Simulation summary

We ran r2SCAN-L on cubic Pt3Al ((110) in-plane biaxial strain of +0.8%) and found that its theoretical VBM–CBM gap is 0.00 eV.
We ran DFT-HSE06 on tetragonal Cs2HgF5 (P4/mmm) and found that its electronic density of states near the Fermi level (within about 0.2 eV) is 0.598 states/eV per atom.
When monoclinic CsH2N (Cm) (+2% equibiaxial strain in (100), other strain components zero) is calculated with DFT-r2SCAN, the energy relative to the unstrained structure is 1.469 meV/atom and the direction-averaged in-plane stress σip (positive for tension) is 0.572 GPa.
When tetragonal Zr2AuAg (I4/mmm) is calculated with DFT-r2SCAN (remark: doubtful), the orientationally averaged unscreened plasma frequency is 6.452 eV, the ħω_p,ab is 6.689 eV, the bulk resistivity × MFP, directional mean is 6.967 10⁻¹⁶ Ω m² and the product of resistivity and electron mean free path in the ab plane is 6.279 10⁻¹⁶ Ω m².
We ran DFT-PBEsol on InAu2ZnAl (P3m1) and found that its bulk modulus B0 is 97 GPa.
When cubic BaSrAuAs (F-43m) is calculated with DFT (LDA), the harmonic average of the effective mass of holes over crystal directions is 0.215 m₀.
When tetragonal Cs3O4F (I4/mmm) (with the lattice vectors of Rb3O4F) is calculated with DFT-r2SCAN, the electronic density of states near the Fermi level (within about 0.2 eV) is 1.116 states/eV per atom.
We ran r2SCAN+rVV10 on orthorhombic Y2Ti3MnAl4C2 (Fmmm) (remark: not the ground state) and found that its theoretical VBM–CBM gap is 0.00 eV.